- Ta4Ir5P5 [No. 82]: HSE06 volume per atom 18 Å³/atom
- MoPd [No. 221]: MS2 (remark: doubtful: it includes the strain energy of another functional's geometry) formation enthalpy 0.5 eV per atom
- BeCu3S4 [No. 215]: r2SCAN Hill-averaged Poisson ratio 0.340, isotropic aggregate V_P 5.762 km/s, isotropic aggregate V_S 2.838 km/s, elastic-constant Debye temperature T_D 372.6 K
- K2Li2HfS4 [No. 12], applied [010]–[001] shear of +3.38%: HSE06 (remark: doubtful) directional harmonic mean hole mass ⟨1/m_h*⟩⁻¹ 0.723 m₀
- VMo3 [No. 225], P = 7.5 GPa: SG4 mean density of states in a window of roughly ±0.2 eV centred on E_F 0.518 states/eV per atom, Fermi-surface average of v_F 6.589 10⁵ m/s
- C10H8Br2F2Sb2Pt [No. 2]: HSE06 theoretical minimum vertical band gap 0.663 eV
- carbon disulfide (CS2) [No. 136], P = 1.5 GPa: r2SCAN+rVV10 m_e* 0.90 m₀
- TiAu4 [No. 87], (001) biaxial strain, ε = -2%: HSE06 volume per atom 17 Å³/atom
- Ru2CoAl3 [No. 123]: LAK (remark: doubtful: it includes the strain energy of another functional's geometry) formation enthalpy -0.6 eV per atom
- Al3S4 [No. 227]: MACE-MPA-0 (machine-learned potential) (remark: without LO-TO splitting) highest phonon wavenumber at q = 0 (without LO–TO splitting) 370 cm⁻¹
- WCo4Pt [No. 216]: LDA (remark: doubtful: it includes the strain energy of another functional's geometry) formation enthalpy -0.1 eV per atom
- TlPbIBr2 [No. 36], at the lattice parameters of CsPbIBr2: PBEsol theoretical energy band gap 2.5 eV
- anti-K2NiF4-type K4OBr2, +1% [110] uniaxial strain: r2SCAN (remark: doubtful) directional harmonic mean hole mass ⟨1/m_h*⟩⁻¹ 1.613 m₀
- CoZn [No. 123]: MS-PBEl (remark: doubtful: it relaxed to a cell whose proportions differ from the given one's by over 8%) mean density of states in a window of roughly ±0.2 eV centred on E_F 0.582 states/eV per atom, Fermi-surface average of v_F 4.154 10⁵ m/s, electron spin polarization in an energy window around E_F -56.71 %, largest local spin magnetic moment μ_spin 1.665 μ_B
- InNi8CuSn2 [No. 156]: MACE-MPA-0 (machine-learned potential) volume per atom 13 Å³/atom
- Pt4Cu3 [No. 146]: PET-MAD-S 1.6 (machine-learned potential) (remark: without LO-TO splitting) highest phonon wavenumber at q = 0 (without LO–TO splitting) 188 cm⁻¹
- AgZnNbO4 [I-4]: MS-B86bl volume per atom 17 Å³/atom
- Hf2VS2Se4 [No. 8], (001) biaxial strain, ε = +1%: r2SCAN+D3(BJ) volume per atom 23 Å³/atom
- Ti3VC3 [Cmcm]: BLYP mean density of states in a window of roughly ±0.4 eV centred on E_F 0.468 states/eV per atom
- MnCo2Al [No. 221]: WC (remark: doubtful: it includes the strain energy of another functional's geometry) energy per atom referenced to the Fm-3m atomic arrangement 57.50 meV atom⁻¹
- C26H26Br2N2Se3 [P-1]: HSE06+D3(BJ) (remark: doubtful: the cell isn't fully relaxed) volume per atom 11 Å³/atom
- CaAu4Sn [No. 216]: PBEsol mean density of states in a window of roughly ±0.2 eV centred on E_F 0.253 states/eV per atom
- PbMg2Se2Te [Immm]: r2SCAN volume per atom 26 Å³/atom
- full-Heusler FeCo2Ge: PBEsol+SOC largest local spin magnetic moment μ_spin 2.749 μ_B, largest absolute orbital contribution to an atom's magnetic moment 0.071 μ_B